{"formula": "C₁₈H₂₀O₈P₂Pb", "sg": "C2, No. 5", "xc": "r2SCAN+rVV10 shifted to the HSE06 gap", "long-wavelength refractive index": 1.75, "optical dielectric constant": 3.07, "optical constant n at 589 nm": 1.79, "zero-frequency electronic birefringence Δn(0)": 0.114, "birefringence at 589 nm": 0.129, "νd": 30}
{"formula": "SrAg₄Bi", "sg": "F-43m, No. 216", "xc": "DFT (r2SCAN)", "wavelength of the reflectance dip [nm]": 450, "reflectance at the dip [%]": 53}